DFT results

formula  symmetry  case  experimental value  functional  remark  result
Pd3S  Cmcm, No. 63  -  Pd3S (orthorhombic high-temperature phase, Ama2): density = 9.58 g/cm³ (quenched, direct density measurement)  DFT-r2SCAN  -  a-axis length 7.358 angstrom; cell parameter along the b axis 5.353 angstrom; length of lattice vector c 6.409 angstrom; density 9.245 g/cc; mean distance to the closest neighbouring atom 2.321 angstrom; shortest interatomic distance 2.300 angstrom
Ag2InBSe4  P1, No. 1  -  -  DFT-r2SCAN  -  a-axis length 8.385 angstrom; cell parameter along the b axis 8.385 angstrom; length of lattice vector c 12.22 angstrom
LaRhSn2  R-3m, No. 166  Ag substitutional on Rh, substituted fraction x = 1/8  -  DFT-r2SCAN  -  a-axis length 4.511 angstrom; length of lattice vector c 16.89 angstrom; mean dopant-site bond length (CN = 6) 2.825 angstrom; relative change in mean atomic volume 0.945 %
Cu3Ga  Pmmn  -  -  DFT-r2SCAN  -  a-axis length 4.203 angstrom; cell parameter along the b axis 5.158 angstrom; length of lattice vector c 4.483 angstrom; density 8.897 g/cc; mean distance to the closest neighbouring atom 2.573 angstrom; average distance from Ga to its 12 nearest neighbors 2.581 angstrom
HfAuCu4  F-43m, No. 216  Nb substitutional on Hf, substituted fraction x = 1/4  -  DFT-r2SCAN  -  a-axis length 6.872 angstrom; mean dopant-site bond length (CN = 16) 2.868 angstrom; relative change in mean atomic volume -0.744 %
SrIr2Ge2  I4/mmm, No. 139  Ru substitutional on Ir, substituted fraction x = 1/10  -  DFT-r2SCAN  -  a-axis length 4.211 angstrom; length of lattice vector c 10.75 angstrom; mean dopant-site bond length (CN = 4) 2.428 angstrom; relative change in mean atomic volume 0.092 %
WMoSTe3  Cm, No. 8  -  -  r²SCAN+rVV10  -  a-axis length 6.887 angstrom; cell parameter along the b axis 27.88 angstrom; length of lattice vector c 3.445 angstrom
dinickel germanide  P-62m, No. 189  -  -  DFT-r2SCAN  -  a-axis length 6.476 angstrom; length of lattice vector c 2.896 angstrom
Cu2SiTe3  Cc  I substituting for Te (site 3 of 3), 1 in 18  -  DFT-r2SCAN  -  a-axis length 7.281 angstrom; cell parameter along the b axis 12.59 angstrom; length of lattice vector c 7.252 angstrom; mean dopant-site bond length (CN = 4) 2.714 angstrom; relative change in mean atomic volume 1.096 %
delafossite copper indium oxide  R-3m, No. 166  -  a = 3.292, c = 17.388 Å (delafossite)  DFT-r2SCAN  -  a-axis length 3.311 angstrom; length of lattice vector c 17.38 angstrom
SiWO5  C2/c, No. 15  B substitutional on Si, substituted fraction x = 1/4  -  DFT-PBEsol  -  a-axis length 7.341 angstrom; cell parameter along the b axis 7.405 angstrom; length of lattice vector c 7.334 angstrom; mean dopant-site bond length (CN = 4) 1.463 angstrom; relative change in mean atomic volume -3.295 %
Mn2Cl2BrI  Cm, No. 8  In substitutional on Mn (next to 3 Br and 3 Cl), substituted fraction x = 1/8  -  r²SCAN+rVV10  -  a-axis length 6.758 angstrom; cell parameter along the b axis 3.885 angstrom; length of lattice vector c 12.47 angstrom; mean dopant-site bond length (CN = 6) 2.798 angstrom; relative change in mean atomic volume 2.551 %
zinc silicate-V  Imma, No. 74  As substitutional on Si, substituted fraction x = 1/4  -  DFT-PBEsol  -  a-axis length 5.758 angstrom; cell parameter along the b axis 11.86 angstrom; length of lattice vector c 8.387 angstrom; mean dopant-site bond length (CN = 4) 1.865 angstrom; relative change in mean atomic volume 2.918 %
Ag6Zn6Sn  C2/m, No. 12  -  -  DFT-r2SCAN  doubtful: a label or description may not fit the structure that was computed  a-axis length 10.69 angstrom
Ru5Ni3  P3m1, No. 156  -  -  DFT-PBEsol  -  a-axis length 2.652 angstrom; length of lattice vector c 16.32 angstrom
MgZn2Se2Te  P3m1, No. 156  -  -  DFT-HSE06  -  a-axis length 4.194 angstrom; length of lattice vector c 20.66 angstrom
Ba2ZnSi2O7  C2/c, No. 15  Cl substitutional on O (site 4 of 4), substituted fraction x = 1/14  -  DFT-HSE06  -  a-axis length 8.502 angstrom; cell parameter along the b axis 10.91 angstrom; length of lattice vector c 8.760 angstrom; mean separation between the doped site and its nearest neighbour (NN) 2.143 angstrom; relative change in mean atomic volume 6.664 %
La2NiZn3  Pmm2, No. 25  -  -  DFT-r2SCAN  -  a-axis length 3.842 angstrom; cell parameter along the b axis 4.462 angstrom; length of lattice vector c 7.652 angstrom
ordered K0.8Na0.2At  R-3m, No. 166  Se substitutional on At (site 2 of 3), substituted fraction x = 1/15  -  DFT-HSE06  -  a-axis length 5.017 angstrom; length of lattice vector c 62.75 angstrom; mean dopant-site bond length (CN = 6) 3.502 angstrom; relative change in mean atomic volume -1.381 %
PtAl5  I4/mcm, No. 140  Co substitutional on Pt, substituted fraction x = 1/4  -  DFT-r2SCAN  -  a-axis length 6.333 angstrom; length of lattice vector c 9.807 angstrom; mean dopant-site bond length (CN = 10) 2.520 angstrom; relative change in mean atomic volume -2.145 %
Rh4Zn3Sb  I4/mmm  -  -  DFT-r2SCAN  -  a-axis length 4.323 angstrom; length of lattice vector c 12.08 angstrom
SrInSn4  Immm, No. 71  -  -  DFT-r2SCAN  -  a-axis length 4.577 angstrom; cell parameter along the b axis 7.175 angstrom; length of lattice vector c 10.76 angstrom
MnIr2Co  I-4m2  -  -  DFT-PBEsol  -  a-axis length 3.651 angstrom; length of lattice vector c 7.465 angstrom; density 16.63 g/cc; mean distance to the closest neighbouring atom 2.582 angstrom; shortest interatomic distance 2.582 angstrom
PuCo2  Fd-3m, No. 227  -  a = 7.08 Å (cF24)  DFT-PBEsol  doubtful  a-axis length 6.922 angstrom